{"formula": "a free-standing (211) film of 5 cation layers cut from antipolar orthorhombic (Pbca) Hf0.5Zr0.5O2", "case": "indexed on a 10.0 × 5.2 × 5.1 Å cell, Hf and Zr in alternate planes, with 4 H2O taken up on each face per 90 Å² cell", "xc": "one-shot HSE06 on r²SCAN+rVV10 orbitals and geometries", "remark": "the same calculation in r2SCAN+rVV10 missed its lab check", "specific surface energy (mean of both faces, relative to the crystal and free H2O at 0 K) [J/m^2]": 0.36, "adsorption energy per H2O relative to the bare film (negative if favorable) [eV]": -1.169}
{"formula": "polar o-phase (Pca21) ZrO2 (110) film with 8 layers of metal ions and vacuum on both sides", "case": "polar axis c, with 1 H2O taken up on each face per 37 Å² cell", "xc": "one-shot HSE06 on r²SCAN+rVV10 orbitals and geometries", "remark": "the same calculation in r2SCAN+rVV10 missed its lab check", "specific surface energy (mean of both faces, relative to the crystal and free H2O at 0 K) [J/m^2]": 0.68, "adsorption energy per H2O relative to the bare film (negative if favorable) [eV]": -1.985}
{"formula": "free-standing HfO2 slab (parent phase: monoclinic P21/c, orientation: (100), cation layers: 6)", "case": "with 1 × (O added as a peroxide) on each face per 27 Å² cell", "xc": "LDA on r²SCAN+rVV10 geometries", "remark": "not checked against measurements", "specific surface energy (mean of both faces, relative to the crystal and free O2 at 0 K) [J/m^2]": 2.08, "energy with respect to the bulk monoclinic (P21/c) phase and isolated O2 at 0 K [meV per cation]": 588.9, "ΔE per O added as peroxide (from bare film + O2, ΔE < 0 favourable) [eV]": 0.078, "unsigned vacuum potential jump ΔV_vac between opposite faces [eV]": 0.86}